Computed values

Compound & Space group & Case & Functional & Remark & Result \\
\hline
α-cristobalite SiO2(101) with 4.9 single silanols per nm² & - & reaction O-Hf(OiPr)3* → O-HfH(OiPr)2* + Me2C=O (β-hydride elimination; following O-H* + Hf(OiPr)4 → O-Hf(OiPr)3* + iPrOH; the grafted Hf is bonded to one O and one OH of the surface), 1.63 nm² cell & HSE06-D3(BJ)//r²SCAN+rVV10 & not checked against measurements & E(separated products) − E(initial state) 2.66 eV; E$_{adsorbed}$ products − E$_{reactants}$, before desorption 1.73 eV; gaseous product desorption energy 0.93 eV \\
SiH$_2$Cl$_2$ on hydroxylated SrO-terminated tetragonal SrTiO$_3$(001) with 3.3 μ2-OH (Sr–OH–Sr) and 3.3 lattice OH per nm² & - & adsorbed as the whole molecule, 0.83 per square nanometre & r²SCAN+rVV10 & partly dissociated, with a bond stretched by over 18%; the real surface's reconstruction is left out; the surface is metastable, as it has a lower form; at best metastable, as a reacted form is lower in r2SCAN+rVV10; a bond of the surface opens & surface deformation energy 1.56 eV; E$_{def}$(adsorbate) 3.67 eV; interaction energy between the deformed adsorbate and the deformed surface -7.85 eV; non-local dispersion part of the adsorption energy -0.38 eV; ΔE$_{ZPE}$ on adsorption 0.07 eV; highest-frequency harmonic mode of the adsorbate 1964 cm^-1 \\
complex formation equilibrium [Ir(H$_2$O)$_6$]³⁺ + C$_2$O$_4$²⁻ ⇄ [Ir(C$_2$O$_4$)(H$_2$O)$_4$]⁺ + 2 H$_2$O in aqueous medium & - & ligand, in any protonation state: oxalate & LC-ωPBE-D3(BJ)/SMD//B3LYP-D4 with no outer waters & the same calculation in ωB97M-V/SMD missed its lab check; the method's mean absolute error on like measurements is 10.4 log units & log K for binding at 25 °C 26.7 \\
α-Al$_2$O$_3$(1-102) after hydroxylation, with 4.1 OH/nm² in terminal and 4.1 OH/nm² in bridging positions & - & surface Al atom (bonded to 5 O, and to O of the adsorbate; 1.6 Å below the adsorbate-free surface's top heavy atom) beside intact adsorbed EtOH, θ = 0.82 nm⁻² & HSE06 ΔSCF on r²SCAN+rVV10 geometries & - & Al 2p3/2 core-level shift with respect to the substrate line 0.29 eV \\
aqueous conversion of [CeF3(OH)(H2O)3] (pentagonal bipyramidal, singlet) to [CeF3(OH)(H2O)] (trigonal bipyramidal, singlet) & - & water in the balanced reaction taken as liquid & ωB97M-V/SMD//B3LYP-D4 with no outer waters & not checked against measurements & standard free energy change ΔG° at 25 °C 5.7 kJ/mol \\
MgO & - & B$_{Mg}$–Na$_{Mg}$ center, charge -1, spin 1/2, about Cs symmetry, nucleus: B with 3 O at 1.52 to 1.57 Å, 2 Mg at 2.53 Å and 1 Na at 2.56 Å, part of the defect and with the most spin & r²SCAN on HSE06 geometries & - & e²qQ/h for ¹¹B -1.44 MHz; Voronoi atomic spin population ρ 0.640 electrons \\
GaSb & F-43m, #216 & under (001)[110] shear, all other stress components relaxed & DFT-r2SCAN & this method missed its lab check & ideal shear strength (first maximum of the true stress) 8.02 GPa; ratio of ideal shear strength to shear modulus 0.185 \\
bare Si(001)-(2×1) surface, biaxial strain −1.5% & - & reaction S (adatom) + Si (top layer) → S (top layer) + Si (adatom) (an adatom's exchange into the top layer), 2.29 nm² supercell & HSE06-D3(BJ)//r²SCAN+rVV10 & not checked against measurements; a bare dimer is flat rather than buckled in some state & E$_{act}$, greatest rise from an energy minimum to a first-order saddle point 1.65 eV; reverse activation energy, taken as the largest rise from a minimum to a saddle point 0.64 eV \\
reaction Ru(tmm)(CO)3* → Ru(CO)3* + tmm* on Al-terminated RuAl(100) precovered with 5.0 C2H5 per nm² & - & 1.61 nm² cell, tmm: trimethylenemethane & rev-vdW-DF2 & DFT didn't follow the whole path & TS Ru···C distance (bond cleavage) 2.22 angstrom; magnitude of the TS imaginary frequency with the slab atoms held fixed 52 cm^-1; net Bader charge on the adsorbate in the activated complex -1.76 e; zero-point energy correction to the forward activation energy -0.05 eV \\
gaseous TiClBr & - & name: bromochlorotitanium & binary-encounter-Bethe (BEB) theory on G0W0 levels//ωB97X-D3(BJ) & not checked against measurements & total ionisation cross section σ$_{ion}$ for 10 eV electrons 0.0895 Å²; total ionisation cross section σ$_{ion}$ for 12 eV electrons 0.589 Å²; total ionisation cross section σ$_{ion}$ for 15 eV electrons 2.73 Å²; total ionisation cross section σ$_{ion}$ for 20 eV electrons 5.70 Å²; total ionisation cross section σ$_{ion}$ for 30 eV electrons 9.16 Å²; total ionisation cross section σ$_{ion}$ for 50 eV electrons 11.5 Å² \\
amorphous GaZnO_x (Ga/Zn = 1/2) & - & Ga atom (bonded to 4 O at 1.81 to 1.87 Å) (the lower in coupling of 2 such), sample 5, generated by quenching, no defect introduced & r²SCAN with semicore states & such values missed their lab check; a learned potential made the glass & ⁷¹Ga NMR quadrupolar coupling parameter C_Q -12.7 MHz \\
HfN & Fm-3m & free-standing 0.45 nm thick (100) film, 2 atomic layers, 300 K, current along [011] & DFT-r2SCAN & not checked against measurements & ballistic Landauer conductance per width 7.66 G₀/nm; ballistic conductance per unit area 1.32 ×10¹⁵ S/m²; area-normalized ballistic conductance relative to bulk 1.14; electrical conductivity normalized to the bulk value for the same constant relaxation time 0.815 \\
polar orthorhombic (Pca21) HfO$_2$ with La on 6.25% of the cation sites and compensating vacancies on 1.56% of the O sites & - & (001) epitaxial film, biaxial strain of +1%, alloy modelled by one Hf$_{30}$La$_2$O$_{63}$ SQS, spatially uniform switching via a tetragonal structure & DFT (LDA) & not checked against measurements; the tetragonal structure is no minimum here, so the path may pass by others & transition-state energy for polarization switching, relative to the initial polar state 75.5 meV per formula unit; energy of the polarization-reversed state with respect to the starting state, for a fixed dopant arrangement 40.0 meV per formula unit; P$_s$ = ΔP/2 along the c axis 47.5 μC cm⁻² \\
pristine monoclinic HfO$_2$(-111) & - & surface Hf atom (bonded to 6 O, and to F of the adsorbate; 1.3 Å below the adsorbate-free surface's top heavy atom) beside reacted SiMe3F (split into C3H9Si (on O) and F (on Hf)), θ = 0.76 nm⁻² & PBEsol ΔSCF on r²SCAN+rVV10 geometries & its lab check passed, but had no case like this; its calibration, in a metal, may not carry over; other products may be lower; less sure for a transition metal in a compound & BE(Hf 4f7/2) relative to E$_{vac}$ of the surface prior to adsorption (single-line experimental calibration) 21.32 eV \\
antipolar orthorhombic (Pbca) HfO$_2$ co-doped with 6.25 cat.% Sc and 6.25 cat.% P & - & zero external stress, random alloy modelled by one Hf$_{28}$Sc$_2$P$_2$O$_{64}$ SQS & r²SCAN+rVV10 & - & volume/cation 32.96 Å³ \\
zinc-blende CdTe & F-43m & P on Te's site next to a vacancy of Te, charge +1, Cs symmetry, local vibrational mode: the highest of 4 found about its light atoms, mainly a stretch of Cd-P & RPBE at r²SCAN's lattice & - & harmonic vibrational frequency (64-site supercell, single k-point) 332 cm^-1 \\
InGaZnO$_4$ quenched into the amorphous state at 3 K ps⁻¹ & - & O atom (neighbours Ga at 1.87 Å (which has 4 O), Ga at 1.88 Å (4 O), In at 2.21 Å (5 O)), quenched, defect-free, sample ID 6, 1 eV broadening applied, energy calibrant: measured ZnO peak & LAK with a full core hole on r²SCAN geometries & such values missed their lab check; a learned potential made the glass & onset energy of the oxygen K-edge NEXAFS spectrum at the 0.25 Mb level 532.23 eV; normalized first moment of the O K-edge XAS spectrum over 528–548 eV 538.54 eV; O K-edge XAS peak position (1st of 3 peaks) 533.9 eV; energy of the 2nd of 3 maxima in the oxygen K-edge X-ray absorption spectrum 535.7 eV; O K-edge absorption peak energy (3rd of 3 peaks) 538.7 eV \\
InAl3P4 & P-43m & Sn on P's site, an ordered alloy, in the growth that favours it most, with chemical potentials relative to the elements of 0 eV for Sn and -0.76 eV for P & r²SCAN with HSE06 band edges & not checked against measurements & formation energy at the VBM for charge state +2 1.55 eV; formation energy at the VBM for charge state +1 1.78 eV; formation energy at the VBM for charge state 0 2.34 eV; formation energy at the VBM for charge state -1 3.48 eV; E$_{form}$ (E$_F$ at midgap) 2.28 eV \\
amorphous In-Ga-Zn oxide (In:Ga:Zn = 10:1:1) & - & O atom (bonded to 2 In, 1 Ga and 1 Zn; 3.17 Å from the defect) at interstitial H (charge +1; as a hydroxyl; nearest metals Zn at 2.5 Å, In at 2.8 Å, In at 2.9 Å, In at 3.0 Å and In at 3.0 Å) & DFT-r2SCAN & not checked against measurements; a learned potential made the glass; the structure isn't a minimum in HSE06; includes a lasting rearrangement of the glass; without the cell's charged background, about 0.2 eV higher per unit of positive charge; with the core hole its sign may differ & O 1s binding energy shift in the initial-state approximation, relative to the O mean in the pristine film 0.33 eV; initial-state O 1s core-level shift (CLS) from the same atom's binding energy in the pristine structure -0.65 eV \\
GaAs(110) (clean surface) & - & etch step *GaF + HF(g) → *GaF-F + H (on 1 As) (HF splitting its H-F bond; once the site has reacted with 1 HF), cell area 1.35 nm² & r²SCAN+rVV10 & not checked against measurements & adsorption energy ΔE$_{ads}$ of the unreacted species (more negative = more strongly bound) -0.97 eV \\
Ir(111), with a quarter layer of O in fcc hollows (2×2) & - & band of the C-C stretch of CH bonded to two C and Ru (mixed with the bend of CH bonded to two C and Ru; the higher in wavenumber of 2 such; 2 modes per cell) at the reacting site after the step RuCp2 → Ru(C5H5)* + C5H5*, 1.0 nm² cell & rev-vdW-DF2 & not checked against measurements; the product may have lower forms & infrared band strength per cell for out-of-plane polarisation 0.4 km/mol \\
oxygen vacancy with Cl added, close to the interface between SiO$_2$ and Si(001) (model 2) & - & d$_{int}$ = 0.8 Å (in Si, from interface #1) & HISS & one site in one model; not checked against measurements & passivation energy relative to Cl$_2$ molecules (negative if exothermic) with the Fermi level at Si midgap -0.65 eV; defect passivation energy with HCl as the reactant and 1/2 H$_2$ as the byproduct (Fermi energy at the center of the silicon bandgap, negative if exothermic) 0.37 eV \\
CH3OH adsorbed on Ru(0001) precovered with 5.9 CH3 per nm² & - & 1.02 nm² cell & rev-vdW-DF2 & - & shortest O-Ru distance (adsorbate O, surface Ru) 2.29 angstrom; d_C–H of the adsorbed species 1.10 angstrom; d_C–O of the adsorbed species 1.44 angstrom; d_O–H of the adsorbed species 0.98 angstrom \\
amorphous InZnO_x (In/Zn = 5/1) & - & O atom (bonded to 2 In and 1 Zn; 2.13 Å from the defect) at interstitial H (charge -1; as a hydroxyl; nearest metals In at 2.7 Å, In at 2.7 Å, In at 2.9 Å, In at 3.3 Å and In at 3.3 Å) & DFT-r2SCAN & not checked against measurements; a learned potential made the glass; metals trap two of the electrons, and in HSE06 such forms are almost never as stable as charge +1; includes a lasting rearrangement of the glass; without the cell's charged background, about 0.2 eV higher per unit of positive charge; with the core hole its sign may differ & O 1s binding energy shift in the initial-state approximation, relative to the O mean in the pristine film -0.78 eV; initial-state O 1s core-level shift (CLS) from the same atom's binding energy in the pristine structure -0.10 eV \\
rutile (TiO$_2$) & - & Mg$_{Ti}$ defect, net spin moment: 0 μB for charge 0, 1 μB for charge -1, metastable defect configuration for charge -1 & HISS & the same atoms are lower as another defect; one charge is never the lowest (negative U); depends on the cell's size; such barriers missed their lab check, and real ones can be far lower & classical barrier for electron capture at charge state 0 (configuration-coordinate diagram) 0.01 eV; electron capture barrier from Marcus theory (initial charge state 0) 0.01 eV \\
MoS$_2$ & - & knocked-on molybdenum atom, polytype 2H, knock-on atom with 6 bonds to S, 150-atom box at 0 K, r2SCAN+rVV10 cell parameters, knock-on direction roughly 3° from [-1010] and 38° away from heading toward a bonded neighbor, S atom 1.9 Å ahead lying 1.5 Å off the launch axis & r²SCAN molecular dynamics & - & max. KE of any other atom (E$_{PKA}$ = 35.7 eV) 7.0 eV; max. KE of any other atom (E$_{PKA}$ = 39.1 eV) 7.6 eV; max. KE of any other atom (E$_{PKA}$ = 42.8 eV) 8.2 eV; max. KE of any other atom (E$_{PKA}$ = 46.9 eV) 8.9 eV; max. KE of any other atom (E$_{PKA}$ = 51.4 eV) 9.5 eV \\
Ge & - & S$_{Ge}$–O$_{i}$ center, at the measured lattice, charge +2, Cs symmetry, local vibrational mode: the highest of 3, an asymmetric Ge-O-Ge stretch & DFT-r2SCAN & - & KE(defect O)/KE(mode) 0.91; fraction of the mode's kinetic energy on a Ge atom 1.75 Å from the defect's O atom 0.06; fraction of the mode's kinetic energy on a Ge atom 1.80 Å from the defect's O atom 0.03; vibration angle of the defect's O atom from a ⟨111⟩ direction 5 ° \\
the gas-phase protolysis Nb((CH3)3CN)(N(CH3)2)3 + N2H4 → Nb((CH3)3CN)(N(CH3)2)2(NH2NH) + HN(CH3)2 & - & - & transition-state theory with Eckart tunneling on ωB97M-V//ωB97X-D3(BJ) & this method missed its lab check on rates & base-10 logarithm of the limiting high-pressure rate constant k$_∞$ in cm³ molecule⁻¹ s⁻¹ at 100 °C -17.1; base-10 logarithm of the limiting high-pressure rate constant k$_∞$ in cm³ molecule⁻¹ s⁻¹ at 200 °C -16.7; base-10 logarithm of the limiting high-pressure rate constant k$_∞$ in cm³ molecule⁻¹ s⁻¹ at 300 °C -16.5; base-10 logarithm of the limiting high-pressure rate constant k$_∞$ in cm³ molecule⁻¹ s⁻¹ at 400 °C -16.2 \\
WBr5* → WBr4* + Br* on I-precovered, Si-terminated tetragonal WSi2(112) (5.6 I/nm²) & - & cell cross-section 1.24 nm^2 & r²SCAN+rVV10//rev-vdW-DF2 & the same calculation in rev-vdW-DF2 missed its lab check on clean surfaces' barriers; the surface itself rearranges; the layer has a lower arrangement that the search missed; the layer rearranges into a higher form than its reference, and a lower one may exist; may include a further rebuilding of the surface & barrier height from the adsorbed reactant to the transition state 0.23 eV \\
near-interface oxygen interstitial in SiO$_2$/4H-SiC(11-20) & - & 0.8 Å into amorphous SiO$_2$ from interface 1, bonded to 2 Si at charge 0 and to 2 Si at charge -2, E$_F$ at the VBM of 4H-SiC, relative to O$_2$ molecules & DFT-HSE06 & one site in one model; the defect moves or rebonds away from this site; not checked against measurements & defect formation energy in charge state 0 -0.92 eV \\
B occupying an interstitial site under the N-terminated (10-11) surface of epsilon-TaN & - & 1.2 B atoms/nm², lowest-energy site 2.15–4.3 Å below the surface & rev-vdW-DF2 & - & maximum relaxation distance of any host atom 0.32 angstrom; elastic energy of the host crystal 1.84 eV \\
amorphous In-Ga oxide (In:Ga = 2:1) & - & O atom (bonded to 2 In and 1 Ga; 3.16 Å from the defect) at an O vacancy with one H 4.4 Å away (charge +1; as H on metal; the missing O was bonded to 1 In and 2 Ga; the metals nearest to the vacant site are Ga at 2.1 Å, Ga at 2.5 Å, In at 2.7 Å, In at 3.1 Å and Ga at 3.2 Å) & DFT-r2SCAN & not checked against measurements; a learned potential made the glass; without the cell's charged background, about 0.2 eV higher per unit of positive charge; with the core hole its sign may differ & O 1s binding energy shift in the initial-state approximation, relative to the O mean in the pristine film -0.08 eV; initial-state O 1s core-level shift (CLS) from the same atom's binding energy in the pristine structure -0.05 eV \\